Calculated properties

With r2SCAN meta-GGA, we obtain for Cl2 F4 K2 Sn1 (I4/mmm, tetragonal) a volume of 23.2 Å³/atom.

Calculations on Hf1 I6 Li2 (P-31m, trigonal) with r2SCAN+rVV10 yield a density of 5.19 g/cm³ and a cohesive energy of 3.27 eV/atom.

Calculations on lithium thioantimonite (R3m, rhombohedral) with HSE06 hybrid DFT yield a calculated band gap of 3.45 eV.

With r2SCAN+rVV10, we obtain for PdTh2Te6 (C2/m) a net moment of 0.00 μB/atom.